ScHf₂Zr₂AlN₂ in P3m1 | PBE+rVV10L (remark: doubtful: it includes the strain energy of another functional's geometry) | enthalpy of mixing ΔH_mix from the P6̄m2 end members ScHf₄AlN₂ and ScZr₄AlN₂ -1.472 meV atom⁻¹